TASK gives B2 RuSi (under uniaxial strain of -3.6% in the [111] direction) a D(E) averaged from about 0.2 eV below to about 0.2 eV above E_F of 0.067 states/eV per atom.